crystal; symmetry; case; theory; remark; result
GePtY; Pnma, orthorhombic; at the r2SCAN equilibrium geometry, lattice constants ordered b < a < c; HSE06 + Boltzmann transport with a constant mean free path; "the same calculation in r2SCAN missed its lab check; a component's sign depends on the scattering that is assumed; so anisotropic that a polycrystal's value can lie far from the mean"; "low-field ordinary Hall constant at 295 K for a field applied along the a direction (positive if hole-like) 3.77 ×10⁻¹⁰ m³/C; weak-field ordinary Hall coefficient at 295 K with the magnetic field along the b axis 0.703 ×10⁻¹⁰ m³/C; low-field ordinary Hall coefficient RH at 295 K for B ∥ c 2.83 ×10⁻¹⁰ m³/C; ordinary ⟨RH⟩ (295 K, B → 0, orientation average) 2.44 ×10⁻¹⁰ m³/C"
amorphous mixed oxide of indium, gallium and zinc in the atomic proportions 1:2:1; -; O atom (bonded to 1 In, 1 Ga and 2 Zn at 1.96 to 2.13 Å), defect-free, melt-quenched sample 2; LAK on r2SCAN geometries; "such values missed their lab check; a learned potential made the glass"; ¹⁷O quadrupolar coupling constant C_Q 2.05 MHz
HZO (HfZrO4); Pc, monoclinic; pair made of the H interstitial and an O interstitial, polar orthorhombic phase, Hf and Zr in alternate (001) planes, charge 0, spin 1/2, about C1 symmetry, nucleus: Zr with 8 O at 2.08 to 2.25 Å, 2.23 Å from the atom with the most spin; HSE; "this charge is never the stable one; the isotropic part is numerically unsure by about 3 MHz; the isotropic part lacks core polarization"; "zirconium-91 principal hyperfine coupling (smallest in magnitude) 11.5 MHz; ⁹¹Zr principal hyperfine coupling constant of intermediate magnitude 12.9 MHz; A(⁹¹Zr) principal value (largest in magnitude) 14.7 MHz"
InAs (F-43m) with Ge replacing 3.7% of the In atoms (6.6×10²⁰ cm⁻³); -; neutral dopant repeated periodically, cell clamped at the dopant-free r2SCAN+rVV10 lattice, SO coupling ignored; TASK on r2SCAN geometries; "not checked against measurements; its carriers are neither clearly free nor bound"; "doping-induced valence band edge shift (aligned at the host cores) -0.037 eV; VBM spectral weight 99 %; projection of the VBM state onto Ge 0.3 %"
dissociative electron capture by gaseous AlH(NH2) to give Al(NH2) + H⁻; -; -; r2SCAN-D4//ωB97X-D3(BJ); not checked against measurements; thermochemical onset at 0 K 1.31 eV
intermediate minimum on the potential energy surface for the gas-phase ligand exchange In(CH3)3 + Al(CH3)2Cl → In(CH3)2Cl + Al(CH3)3; -; singlet state, old and new bonds both present; ωB97M-V//ωB97X-D3(BJ); not checked against measurements; ΔH(298 K) relative to separated reactants -81.7 kJ mol⁻¹
gaseous GaH3(py); -; name: trihydrido(pyridine)gallium; ωB97M-V without VV10//ωB97X-D3(BJ); not checked against measurements; mean static electronic polarizability volume α′ 14.7 Å³
intralayer Ni interstitial in free-standing monolayer 2H-MoTe2; -; -; rev-vdW-DF2; not checked against measurements; binding energy of the free neutral atom to the sheet (positive if bound) 4.05 eV
alpha-Al2O3; R-3c; vacancy of O next to interstitial H, charge +1, atom: Al with 5 O at 1.84 to 1.95 Å and 1 H at 1.91 Å, 1.9 Å from the defect; r2SCAN ΔSCF; "such values missed their lab check, which had only other elements; the H fills the vacancy"; "Al 2p binding energy shift with respect to the pristine bulk 0.52 eV; initial-state contribution to the Al 2p core-level shift relative to the perfect crystal 0.65 eV; final-state contribution to the Al 2p core-level shift relative to the perfect crystal -0.13 eV"
amorphous mixed oxide of indium, gallium and zinc in the atomic proportions 4:2:3; -; "In atom (bonded to 4 O and 1 H; to 5 O without the defect; 2.08 Å from the defect) at an O vacancy holding one H (charge +1; as H on metal; the missing O was bonded to 3 In; nearest metals In at 2.1 Å, In at 2.2 Å, In at 2.4 Å, In at 3.1 Å and In at 3.2 Å)"; HSE06 on r2SCAN geometries; "such values missed their lab check, which had only other elements; a learned potential made the glass"; ¹¹⁵In NMR quadrupolar coupling parameter C_Q 236 MHz
alpha-quartz silicon dioxide; P3221, trigonal; pair made of C incorporated on the O sublattice and the F interstitial, charge-state-specific ground-state geometry; r²SCAN; "the supercell may bias an open shell's anisotropy; not checked against measurements"; "slope of the defect formation energy versus biaxial strain in the (001) plane (tensile positive) for charge state 0 -87 meV/%; lowest slope of formation energy vs. tensile strain among defect orientations, uniaxial stress along [100], charge 0 -62 meV/%; strain derivative of the defect formation energy for uniaxial stress along [100] (tensile strain positive), charge state 0, maximum over defect orientations -14 meV/%"
NbRh3; P63/mmc, hexagonal; -; PBEsol + Boltzmann transport; the same calculation in r2SCAN missed its lab check; "ρph along the a axis at 373 K 13.3 micro-ohm cm; phonon-limited electrical resistivity along c at 373 K 12.0 micro-ohm cm; directionally averaged electron-phonon resistivity at 373 K 12.8 micro-ohm cm"